r2SCAN run on InGaZnO4 (P2/m), Mg_Zn–O_i center, Ga and Zn ordered in rows, charge +2, C1 symmetry, atom: the defect's Mg, with 6 O as neighbours finished: Einstein wavenumber ν̃_E in the stiffest direction with the remaining atoms held fixed = 470 cm^-1, Einstein wavenumber along the intermediate principal axis (all other atoms fixed) = 437 cm^-1, Einstein wavenumber along the softest principal axis (all other atoms fixed) = 363 cm^-1
transition-state theory on r²SCAN+rVV10 run on densified a-SiO2, one NH3 molecule, at the bottleneck of one simulation cell, within a ring of 8 Si and 8 O, centered 1.9 Å from the nearest atom of the unperturbed glass, shortest contact H···O 1.99 Å (remark: not checked against measurements; the glass is a bond-switching model; may hold only below about 10^5 Pa; uncertain by an order of magnitude or more; a real film may be far more permeable) finished: log₁₀[P/(mol m⁻¹ s⁻¹ Pa⁻¹)] (that cell, dilute gas, 25 °C) = -31.1
r²SCAN+rVV10 run on amorphous HfO2 with 6.7 OH per nm², Mo(C6H6)2 adsorbed, 1.19 nm² cell (remark: not checked against measurements; a structure isn't fully relaxed; one patch of a glass that a learned potential made) finished: energy of molecular adsorption, with negative values meaning bound = -1.17 eV
optB88-vdW//rev-vdW-DF2 run on elementary step Ru(CO)4* → Ru(CO)3* + CO* on Ru(0001) at an H precoverage of 3.9 nm⁻², supercell area of 1.02 nm² (remark: the same calculation in rev-vdW-DF2 missed its lab check on clean surfaces' barriers; the search may have missed a lower arrangement of the layer; an earlier saddle may be higher; the clean surface's value is doubtful) finished: TS energy shift, covered minus clean surface, gas-referenced = 0.12 eV